Calculated properties

We ran HSE06 + Boltzmann transport with a constant mean free path on Heusler AgAuZn2 (r2SCAN-optimized geometry) (remark: the same calculation in r2SCAN missed its lab check) and found that its 1/(e·abs(mean RH)) at 295 K is 11.7 ×10²² cm⁻³ and its μ_Hall/ℓ (T = 295 K, MFP ℓ in nm) is 0.625 cm² V⁻¹ s⁻¹.
When trigonal YAl2Ge2 in P-3m1, trigonal (r2SCAN-optimized geometry) is calculated with PBEsol + Boltzmann transport with a constant mean free path (remark: the same calculation in r2SCAN missed its lab check; so anisotropic that a polycrystal's value can lie far from the mean), the 1/(e·abs(mean RH)) at 295 K is 1.17 ×10²² cm⁻³ and the μ_Hall/ℓ (T = 295 K, MFP ℓ in nm) is 2.98 cm² V⁻¹ s⁻¹.
When orthorhombic LuOsB2 in Pnma, orthorhombic (r2SCAN-optimized geometry with lattice parameters b < a < c) is calculated with PBEsol + Boltzmann transport with a constant mean free path (remark: the same calculation in r2SCAN missed its lab check), the 1/(e·abs(mean RH)) at 295 K is 3.06 ×10²² cm⁻³ and the μ_Hall/ℓ (T = 295 K, MFP ℓ in nm) is 0.687 cm² V⁻¹ s⁻¹.
We ran r2SCAN+SOC + Boltzmann transport with a constant mean free path on tetragonal HfSiSe in P4/nmm, tetragonal (r2SCAN-optimized geometry) (remark: the same calculation in r2SCAN missed its lab check; so anisotropic that a polycrystal's value can lie far from the mean) and found that its 1/(e·abs(mean RH)) at 295 K is 0.331 ×10²² cm⁻³ and its μ_Hall/ℓ (T = 295 K, MFP ℓ in nm) is 5.75 cm² V⁻¹ s⁻¹.
When tetragonal BaPt2Cd4 in P4_2/mnm, tetragonal (r2SCAN-optimized geometry) is calculated with HSE06 + Boltzmann transport with a constant mean free path (remark: the same calculation in r2SCAN missed its lab check), the 1/(e·abs(mean RH)) at 295 K is 10.2 ×10²² cm⁻³ and the μ_Hall/ℓ (T = 295 K, MFP ℓ in nm) is 0.346 cm² V⁻¹ s⁻¹.
We ran PBEsol + Boltzmann transport with a constant mean free path on orthorhombic Lu2Ni3Si5 in Ibam, orthorhombic (r2SCAN-relaxed structure, c < a < b) (remark: the same calculation in r2SCAN missed its lab check) and found that its 1/(e·abs(mean RH)) at 295 K is 0.815 ×10²² cm⁻³ and its μ_Hall/ℓ (T = 295 K, MFP ℓ in nm) is 3.25 cm² V⁻¹ s⁻¹.
We ran r2SCAN + Boltzmann transport with a constant mean free path on hexagonal Pt2Si3 in P6_3/mmc, hexagonal (r2SCAN-optimized geometry) (remark: this method missed its lab check) and found that its 1/(e·abs(mean RH)) at 295 K is 3.70 ×10²² cm⁻³ and its μ_Hall/ℓ (T = 295 K, MFP ℓ in nm) is 1.27 cm² V⁻¹ s⁻¹.
When Nb5Ge3 in I4/mcm (r2SCAN structure) is calculated with HSE06 + Boltzmann transport with a constant mean free path (remark: the same calculation in r2SCAN missed its lab check), the 1/(e·abs(mean RH)) at 295 K is 4.54 ×10²² cm⁻³ and the μ_Hall/ℓ (T = 295 K, MFP ℓ in nm) is 0.555 cm² V⁻¹ s⁻¹.